First-principles data

r²SCAN gives AgSbO3 (Fd-3m) a ρ of 6.78 g/cm³, a formation energy with respect to competing phases of -54 meV/atom and an atomization energy per atom of 3.94 eV atom⁻¹. r²SCAN gives VMnCo2Sb2 (P-4m2) a ρ of 7.91 g/cm³, a formation energy with respect to competing phases of -3 meV/atom, an atomization energy per atom of 3.96 eV atom⁻¹ and a Fermi-level density of states of 0.30 per eV per atom. r²SCAN predicts that LaLu2ScTe6 (Cmc21) has a ρ of 6.34 g/cm³, a formation energy with respect to competing phases of 67 meV/atom and an atomization energy per atom of 4.57 eV atom⁻¹. r²SCAN gives Ag1 In1 Mg2 (P4/mmm, no. 123) a ρ of 5.54 g/cm³, a formation energy with respect to competing phases of 16 meV/atom, an atomization energy per atom of 2.33 eV atom⁻¹ and a Fermi-level density of states of 0.31 per eV per atom. r²SCAN predicts that Ba4 Ca1 O12 Sb3 (Im-3m, no. 229) has a ρ of 6.43 g/cm³, a formation energy with respect to competing phases of 45 meV/atom, an atomization energy per atom of 5.06 eV atom⁻¹ and a Fermi-level density of states of 0.10 per eV per atom. r²SCAN gives Ag1 B1 S2 (I-42d, no. 122) a ρ of 4.70 g/cm³, a formation energy with respect to competing phases of 44 meV/atom and an atomization energy per atom of 4.07 eV atom⁻¹. r²SCAN gives Ni7Pt (Fm-3m) a ρ of 11.15 g/cm³, a formation energy with respect to competing phases of 10 meV/atom, an atomization energy per atom of 4.79 eV atom⁻¹ and a Fermi-level density of states of 1.08 per eV per atom. r²SCAN gives Pd6 Sc1 Ti1 (Fm-3m, no. 225) a ρ of 10.00 g/cm³, a formation energy with respect to competing phases of -1 meV/atom, an atomization energy per atom of 4.94 eV atom⁻¹ and a Fermi-level density of states of 0.26 per eV per atom.